When ZnCaLi2Rb2Se4 in C222, No. 21 ([010]–[001] shear strain: +3.38%) is calculated with GGA-PBEsol (remark: without LO-TO splitting), the highest optical phonon frequency at Γ is 400 cm⁻¹. We ran HSE06 on Ag2MgSc3 in P4/mmm, No. 123 and found that its calculated band-gap energy is 0.0 eV. When CuLaBN in P4/nmm, No. 129 is calculated with PET-OMAD-S (machine-learned potential), the stiffness matrix element C11 is 47.89 GPa, the stiffness matrix element C12 is 247.3 GPa, the stiffness matrix element C13 is 87.42 GPa, the stiffness matrix element C33 is 238.0 GPa and the stiffness matrix element C44 is 21.07 GPa. When InAgAuCu in I-4m2, No. 119 is calculated with MACE-MPA-0 (machine-learned potential), the modulus of rigidity (Hill average) is 19.23 GPa, the E_VRH is 53.93 GPa, the stiffness matrix element C11 is 104.8 GPa, the stiffness matrix element C12 is 84.43 GPa, the stiffness matrix element C13 is 83.80 GPa and the stiffness matrix element C33 is 114.2 GPa. When WCu2MgO6 in R3, No. 146 is calculated with r²SCAN, the V/N is 11 Å³ per atom. When LiIrSe2 in R-3m (+3% biaxial strain in the (11-20) plane, other dimensions held) is calculated with WC, the strain energy per atom is 13.09 meV atom⁻¹ and the average in-plane normal stress (+ tensile, − compressive) is 3.759 GPa. We ran r²SCAN on Sn2LiNaF6 in R3, No. 146 (remark: doubtful) and found that its B_0 is 23 GPa. When RhLiNa2Cl6 in R3, No. 146 (+1.6% [0001] uniaxial strain, lateral dimensions fixed) is calculated with DD-r2SCANH, the calculated E_g (direct) is 5.702 eV. We ran GGA-PBEsol on PbSe2 in Pnnm, No. 58 and found that its calculated band-gap energy is 0.3 eV. When ZrSi5N8 in R-3m is calculated with r²SCAN, the electron effective mass m* is 0.51 m0. We ran GGA-PBEsol on In3PSb2 in P3m1, No. 156 and found that its frequency of the lowest Γ-point optical mode (negative values denote imaginary frequencies) is 29.66 cm⁻¹. We ran SCAN+rVV10 on Ga2RbKTe4 in I422, No. 97 and found that its formation energy is -0.8 eV atom⁻¹. When CsSiH2 in C2 is calculated with r2SCAN+D4, the Γ-point frequency of the computational cell's topmost phonon branch is 1938 cm⁻¹. When orthorhombic perovskite NbKO3 is calculated with HSE06, the calculated E_g (direct) is 4.236 eV. We ran HSE06 on Al3NiTi2 in R-3m, No. 166 and found that its formation energy is -0.5 eV atom⁻¹. We ran GGA-PBEsol on NbHfAlO6 in P-31c, No. 163 and found that its stiffness matrix element C13 is 122.0 GPa, its stiffness matrix element C33 is 264.8 GPa, its stiffness matrix element C44 is 105.2 GPa, its Poisson's ratio (Hill) is 0.282, its polycrystalline longitudinal elastic wave velocity v_l is 7.097 km s⁻¹ and its v_t (polycrystal) is 3.908 km s⁻¹. We ran GGA-PBEsol on Cu2YLaS4 in P-3m1, No. 164 and found that its formation energy is -1.3 eV atom⁻¹. When ordered ZnS0.6Te0.4 in I-4m2, No. 119 is calculated with Stillinger-Weber (force field) (remark: without LO-TO splitting), the highest optical phonon frequency at Γ is 445 cm⁻¹. When ZnMg3STe3 in R3m, No. 160 is calculated with mBEEF, the electron effective mass m* is 0.24 m0. We ran mBEEF on Al2GaScN4 in P3m1, No. 156 (ε_[0001] = -0.5%, uniaxial) and found that its V/N is 12 Å³ per atom. We ran r²SCAN on Ga2AgNaTe4 in I-4, No. 82 (-0.75% (001) biaxial strain) and found that its V/N is 32 Å³ per atom. We ran GGA-PBEsol on IrAgCs2Cl6 in Fm-3m, No. 225 and found that its modulus of rigidity (Hill average) is 13.96 GPa, its E_VRH is 37.24 GPa, its stiffness matrix element C11 is 55.16 GPa, its stiffness matrix element C12 is 28.29 GPa and its stiffness matrix element C44 is 14.33 GPa. When Cu2AgMg3 in P-3m1, No. 164 is calculated with r²SCAN, the electronic density of states near the Fermi level (within about 0.2 eV) is 0.292 states/eV per atom, the unscreened plasma energy averaged over polarisation directions is 8.552 eV, the Drude ħω_p (ab-plane component) is 8.594 eV, the bare c-axis plasma frequency ω_p,c is 8.467 eV, the bulk resistivity × MFP, directional mean is 8.686 10⁻¹⁶ Ω m² and the in-plane ρ_0 × λ (⊥ c) is 8.605 10⁻¹⁶ Ω m². We ran GGA-PBEsol on ScNi4Au in F-43m (remark: without LO-TO splitting) and found that its highest optical phonon frequency at Γ is 370 cm⁻¹. When BiSb3S4TeSe in Cm, No. 8 is calculated with r2SCAN+rVV10, the electron effective mass m* is 0.40 m0. We ran DD-r2SCANH on Zn3CdMg2O6 in P3m1, No. 156 ((10-10) biaxial strain, ε_∥ = +1.6%, ε_⊥ = 0) and found that its calculated band-gap energy is 3.8 eV. When ZrHfCSb in P-6m2, No. 187 is calculated with PET-OMat-S (machine-learned potential), the B_0 is 137 GPa. When Al3CuNbTi in R3m, No. 160 is calculated with PET-OMAD-S (machine-learned potential), the frequency of the lowest Γ-point optical mode (negative values denote imaginary frequencies) is 100.3 cm⁻¹. We ran MS-PBEl on NbSe in P-6m2 and found that its calculated band-gap energy is 0.0 eV. When AlSr2O4 in I4/mmm, No. 139 is calculated with SevenNet-0 (machine-learned potential), the modulus of rigidity (Hill average) is 46.06 GPa, the E_VRH is 122.3 GPa, the stiffness matrix element C11 is 172.2 GPa, the stiffness matrix element C12 is 77.95 GPa, the stiffness matrix element C13 is 95.87 GPa and the stiffness matrix element C33 is 186.0 GPa. We ran LDA on Ba2TlKBr6 in R3, No. 146 (fixed KTlPb2Br6 cell) and found that its calculated E_g (direct) is 3.632 eV. When Al6TaTi in C2/m, No. 12 is calculated with GGA-PBEsol, the frequency of the lowest Γ-point optical mode (negative values denote imaginary frequencies) is 153.8 cm⁻¹, the electron-phonon coupling constant λ is 0.167 and the electronic mean free path ℓ at 300 K is 14.65 nm.